Compound & Space group & Functional & Rigidity modulus [GPa] & Elastic modulus [GPa] & observed \\
\hline
cubic Na₃BiTe₃ & P2₁3 & r2SCAN+rVV10 & 11 & 28 & - \\
monoclinic MoAlSi & C2 & r²SCAN & 129 & 315 & - \\
hexagonal Ra₂Ba₂CuAsS₃ & P6₃/mmc & r²SCAN & 26 & 66 & - \\
2H-WS₂ & P6₃/mmc & r2SCAN+rVV10 & 43 & 104 & WS2 (P63/mmc): Young's modulus 302.4 GPa (monolayer) \\
Pd6Pb2B & Fm-3m & r²SCAN & 18 & 51 & - \\
tetragonal CsLaRu₄As₄ & P4mm & r²SCAN & 19 & 51 & - \\
BaAc2GeSe2 & P-3m1 & r2SCAN+rVV10 & 31 & 78 & - \\
triclinic Si₂As₂O₇ & P-1 & r2SCAN+rVV10 & 7 & 17 & - \\
rhombohedral Th₂GeC & R-3m & r2SCAN+rVV10 & 44 & 117 & - \\
rhombohedral Ti₄Au₄N₃ & R-3m & r²SCAN & 69 & 185 & - \\
Bi2WO6 & C2 & r²SCAN & 45 & 109 & - \\
rhombohedral FeGa & R-3m & r²SCAN & 53 & 139 & - \\